Calculated properties

- Ir(MeCp)(chd) adsorbed on Ir(111) precovered with 5.6 NH per nm², 1.61 nm² cell, chd: 1,3-cyclohexadiene: RPBE//rev-vdW-DF2 (remark: the same calculation in rev-vdW-DF2 missed its lab check on clean surfaces; the layer has a lower arrangement that the search missed; the search may have missed a lower arrangement of the layer) adsorption energy E_ads (negative = bound) 0.34 eV
- unimolecular gas-phase decomposition of the rearranged TaHF4 monocation to TaF4 + H⁺: ωB97M-V//ωB97X-D3(BJ) (remark: not checked against measurements) fragmentation energy at 0 K 6.23 eV
- bare (-111)-oriented monoclinic ZrO2 surface, ordered monolayer of the thiol C4H10S (R-SH → RS* + H*, R = butyl, H* on a surface anion): BEEF-vdW on rev-vdW-DF2 geometries (remark: this kind of calculation missed its lab check; at one density or more, protons moved, so the layer isn't quite the equation's product) optimal packing density in terms of energy per molecule, comparing 2.25 and 4.51 2.25 molecules/nm²
- CH2 on the Co/Si-terminated CoSi(100) surface at an initial Si adatom coverage of 15.4 nm⁻², in-plane cell area 1.17 nm²: rev-vdW-DF2 sum of net atomic Bader charges over the adsorbate -1.27 e, ΔWF on adsorption -0.14 eV, harmonic ν_max of the adsorbate 3022 1/cm
- W(110) (clean surface), reaction [C5H4N]* + Ru(tmm)(CO)3 → [C5H4N]Ru(tmm)(CO)2* + CO (Ru(tmm)(CO)3 = tricarbonyl(trimethylenemethane)ruthenium) at a full inhibitor layer of pyridine (bound by pyridine → C5H4N* + ½ H2; 4.7 per nm²), less one molecule per cell,, 1.48 nm² slab cell, gas phase at 10 Pa: transition-state theory on r2SCAN+rVV10 (remark: not checked against measurements; a structure isn't fully relaxed; an upper limit; from a constrained structure, not a true saddle; the true top may be higher; with estimated vibrations) log10 of the prefactor of the reaction from the adsorbed state in s⁻¹ at 250 °C 10.4, log10 of the rate constant from the adsorbed state in s⁻¹ at 250 °C 0.6
- gaseous Ru(PhEt)(cod), name: (1,5-cyclooctadiene)(ethylbenzene)ruthenium: ωB97M-V//ωB97X-D3(BJ) Ru 4d contribution to the orbital from which the electron is removed in vertical ionisation 82 %, C 2p contribution to the orbital from which the electron is removed in vertical ionisation 11 %, H 1s contribution to the orbital from which the electron is removed in vertical ionisation 4 %, RMS radius of the vertically ionized orbital 1.4 Å
- interstitial H near the interface of pseudomorphic Al0.25Ga0.75N on GaN(0001), 2.5 Å into the Al0.25Ga0.75N from interface 1, the Ga face, (0001), of GaN against Al0.25Ga0.75N, bonded to 1 N at charge +1, bonded to 3 Ga at charge -1: HISS (remark: one site in one model; one charge is only metastable; the same calculation in HSE06 missed its lab check) (+1/0) charge transition level above the VBM of GaN 4.16 eV
- F-terminated Si(100)-(2×1) (one F per dimer atom), Zr atom (in Cl3Zr; bonded to 3 Cl, and to 3 F of the surface) of reacted ZrCl4 (split into Cl3FZr (with F from the slab, on F) and Cl (on Si)), 0.85 nm⁻² coverage: r2SCAN on r2SCAN+rVV10 geometries (remark: other products may be lower; less sure, as electrons probably drifted into a level that the hole pulls down) Bader charge on core-ionised Zr, counting the hole's positive charge 2.44 e, adsorbate's uptake of Bader electrons in response to core ionisation (overstates the charge transfer) 0.26
- gaseous AlF(OCH3)2: rev-vdW-DF2//r2SCAN+rVV10 (remark: only r2SCAN+rVV10 has a lab check's verdict) ΔE_dimerization per dimer (negative if bound) -2.76 eV
- 4H-SiC, Na at the Si position (NaSi), 4H polytype, quasicubic silicon site, -3 charge state: r2SCAN + T-matrix (remark: not checked against measurements; the defect's scattering is probably a little low; a weak resonance can come from the cell's size) resonance frequency for phonon scattering 6.1 THz
- CH3CHCH adsorbate on an ε-TaN(10-11) slab with N termination: rev-vdW-DF2 (remark: this method missed its lab check) formation energy w.r.t. CH4(g) + H2(g) 1.18 eV
- Sc dopant on the Ga sublattice at the (21-30)-plane 180° domain wall in wurtzite GaN, IDB* model, kink interval 2½ cells, step mechanism: kink motion, charge: 0, wall area per defect: 87 Å²: PBEsol on r2SCAN+rVV10 geometries (remark: not checked against measurements) migration barrier for the domain-wall step through the defect, easier direction 0.902 eV, harder-direction activation barrier for a domain-wall step across the defect 0.907 eV, overall barrier to wall passage through the defect, lower-barrier direction 1.223 eV, overall activation energy for the domain wall to cross the defect, harder direction 1.246 eV, domain-wall propagation barrier in the absence of the defect, at equal wall area 1.095 eV